Relaxed structures from a DFT study of the reaction H2O2* → OOH* + H* on Mo(110) precovered with 1.7 PhEt per nm²

They can include metastable forms and reference structures, such as a clean host or a free molecule. Learned potentials proposed many of the starting structures, and made any amorphous part.

A slab (C24H30Mo100), relaxed in rev-vdW-DF2 with the first 50 atoms held:
154
Lattice="13.6343 0 0 -4.5448 12.8545 0 0 0 25" pbc="T T F"
Mo 0 0 6
Mo 2.727 0 6
Mo 5.454 0 6
Mo 8.181 0 6
Mo 10.907 0 6
Mo -0.909 2.571 6
Mo 1.818 2.571 6
Mo 4.545 2.571 6
Mo 7.272 2.571 6
Mo 9.998 2.571 6
Mo -1.818 5.142 6
Mo 0.909 5.142 6
Mo 3.636 5.142 6
Mo 6.363 5.142 6
Mo 9.089 5.142 6
Mo -2.727 7.713 6
Mo 0 7.713 6
Mo 2.727 7.713 6
Mo 5.454 7.713 6
Mo 8.181 7.713 6
Mo -3.636 10.284 6
Mo -0.909 10.284 6
Mo 1.818 10.284 6
Mo 4.545 10.284 6
Mo 7.272 10.284 6
Mo 0.909 1.286 8.226
Mo 3.636 1.286 8.226
Mo 6.363 1.286 8.226
Mo 9.089 1.286 8.226
Mo 11.816 1.286 8.226
Mo 0 3.856 8.226
Mo 2.727 3.856 8.226
Mo 5.454 3.856 8.226
Mo 8.181 3.856 8.226
Mo 10.907 3.856 8.226
Mo -0.909 6.427 8.226
Mo 1.818 6.427 8.226
Mo 4.545 6.427 8.226
Mo 7.272 6.427 8.226
Mo 9.999 6.427 8.226
Mo -1.818 8.998 8.226
Mo 0.909 8.998 8.226
Mo 3.636 8.998 8.226
Mo 6.363 8.998 8.226
Mo 9.089 8.998 8.226
Mo -2.727 11.569 8.226
Mo 0 11.569 8.226
Mo 2.727 11.569 8.226
Mo 5.454 11.569 8.226
Mo 8.181 11.569 8.226
Mo 0.003 0.007 10.435
Mo 1.819 2.584 10.438
Mo 7.282 2.575 10.435
Mo 3.633 5.131 10.445
Mo 5.457 7.708 10.433
Mo -0.905 10.275 10.437
Mo 7.272 10.283 10.427
Mo 0.911 12.85 10.444
Mo 2.73 -0.001 10.477
Mo 8.17 0.018 10.452
Mo 10.019 2.55 10.468
Mo -0.892 2.569 10.451
Mo 4.56 2.563 10.477
Mo 0.904 5.145 10.472
Mo 6.343 5.139 10.455
Mo 9.069 5.15 10.463
Mo 11.81 5.14 10.451
Mo -2.716 7.708 10.454
Mo 0.011 7.715 10.462
Mo 2.736 7.704 10.462
Mo 8.176 7.731 10.46
Mo 1.8 10.292 10.452
Mo 4.537 10.294 10.478
Mo 9.991 10.283 10.475
Mo 6.372 12.83 10.453
Mo 3.595 1.32 12.585
Mo 9.078 1.296 12.578
Mo 8.188 3.848 12.573
Mo -0.023 3.863 12.59
Mo 2.73 3.863 12.578
Mo 5.476 3.854 12.58
Mo 10.9 3.88 12.587
Mo -0.908 6.428 12.613
Mo 1.804 6.417 12.594
Mo 10.037 6.405 12.598
Mo -1.819 8.986 12.591
Mo 0.918 8.976 12.59
Mo 3.614 9.005 12.577
Mo 9.117 8.955 12.584
Mo -2.703 11.51 12.589
Mo 5.456 11.597 12.567
Mo 0.901 1.283 12.683
Mo 6.355 1.273 12.706
Mo 11.795 1.307 12.744
Mo 4.567 6.435 12.691
Mo 7.296 6.407 12.742
Mo 6.381 8.986 12.656
Mo 0.01 11.568 12.697
Mo 2.764 11.553 12.744
Mo 8.184 11.591 12.669
C 4.762 0.443 14.595
C 4.819 8.241 14.624
C -3.921 12.327 14.627
C 7.209 0.247 14.828
C -0.345 1.749 14.815
C 5.851 6.002 14.842
C 7.284 8.028 14.784
C 6.118 8.873 14.839
C 7.26 12.611 14.793
C 0.817 0.902 14.861
H 3.881 1.07 14.861
C 6.048 1.108 14.874
C 11.924 1.217 14.91
C 7.2 6.567 14.913
C 4.665 6.814 14.873
H 3.934 8.86 14.886
C 1.234 11.059 14.883
H -3.065 11.672 14.898
C 2.56 11.65 14.926
C 8.401 11.733 14.856
C 0.059 11.872 14.887
H 8.24 8.463 15.115
H 6.294 12.199 15.123
H 8.149 0.681 15.19
H -0.223 2.783 15.167
H 5.757 4.972 15.199
H 1.14 10.018 15.217
H 6.176 9.849 15.327
H 1.712 1.257 15.374
H 3.761 6.435 15.353
H 8.32 10.763 15.352
H 3.36 11.106 15.435
H -0.852 11.497 15.357
H 9.912 1.668 15.526
H 5.23 2.978 15.504
H 8.263 4.789 15.504
H 9.238 6.254 15.521
H 7 2.872 15.64
H 11.005 3.045 15.562
C 10.942 1.964 15.793
C 6.062 2.308 15.794
C 8.234 5.862 15.772
C 11.187 1.726 17.288
C 5.919 1.919 17.272
C 7.962 6.024 17.273
H 4.983 1.367 17.446
H 11.095 0.658 17.539
H 6.978 5.609 17.542
H 6.753 1.275 17.591
H 12.197 2.052 17.578
H 7.968 7.086 17.563
H 10.46 2.283 17.899
H 5.912 2.812 17.916
H 8.727 5.504 17.869
